LaNiO3 in R-3c, Hf substituting for Ni, 25% Hf; r2SCAN; lattice constant a: 5.592 Å; c-axis length: 13.42 Å; average distance from the dopant site to its 6 nearest neighbors: 2.045 Å; relative change in volume per atom: 8.986 %
AsAuN₂Ti₄ in P6̄m2; r2SCAN; lattice constant a: 3.103 Å; c-axis length: 12.56 Å
Hf₃InTi in Cmcm; r2SCAN; lattice constant a: 4.153 Å; b lattice parameter: 22.96 Å; c-axis length: 4.402 Å
Zn3Mo2O9 in P21/m, Ag substituting for Zn (site 3 of 3), 1 in 6; PBEsol; lattice constant a: 7.828 Å; b lattice parameter: 7.111 Å; c-axis length: 8.380 Å; average distance from the dopant site to its 5 nearest neighbors: 2.175 Å; relative change in volume per atom: 2.167 %
MgNi₅, (010)-cut slab, approximately 11 Å thick; PBEsol; lattice constant a: 3.531 Å; b lattice parameter: 3.557 Å; average distance from each atom to its closest neighbor: 2.467 Å; out-of-plane distance between the outermost atoms: 8.924 Å
nickel in Fm3̄m, point defect Mg_Ni, 1 out of 27; PBEsol; lattice constant a: 3.481 Å; average distance from the dopant site to its 12 nearest neighbors: 2.491 Å; relative change in volume per atom: 1.507 %
B₂GeTa₅ in Fmmm, point defect Nb_Ta (4-fold site), 1 out of 20; r2SCAN; lattice constant a: 8.837 Å; b lattice parameter: 8.840 Å; c-axis length: 11.61 Å; average distance from the dopant site to its 4 nearest neighbors: 2.506 Å; relative change in volume per atom: 0.048 %
ordered Sc₀.₁₂₅In₀.₇₅Ga₀.₁₂₅N in Pm; HSE06; lattice constant a: 6.067 Å; b lattice parameter: 3.490 Å; c-axis length: 11.18 Å
B₄Ta₃ in Immm, point defect Pb_Ta (7-fold site), 1 out of 15; r2SCAN; lattice constant a: 3.114 Å; b lattice parameter: 3.333 Å; c-axis length: 14.18 Å; average distance from the dopant site to its 7 nearest neighbors: 2.576 Å; relative change in volume per atom: 2.018 %
cobalt(II) tellurite in Pnma; HSE06 (remark: not the ground state); lattice constant a: 6.017 Å; b lattice parameter: 7.522 Å; c-axis length: 5.352 Å; crystallographic density Dx: 6.431 g/cm^3; average distance from each atom to its closest neighbor: 1.942 Å; average bond length from Co to its 6 closest atoms: 2.168 Å
Hf₅Se₄ in I4/m, point defect Br_Se, 1 out of 12; r2SCAN; lattice constant a: 10.44 Å; c-axis length: 3.498 Å; average distance from the dopant site to its 6 nearest neighbors: 2.874 Å; relative change in volume per atom: 0.008 %
Ge₂Ni₄Si₂Zr₃ in Immm; r2SCAN; lattice constant a: 3.872 Å; b lattice parameter: 6.433 Å; c-axis length: 12.83 Å; crystallographic density Dx: 7.377 g/cm^3; average distance from each atom to its closest neighbor: 2.473 Å; average bond length from Zr to its 6 closest atoms: 2.772 Å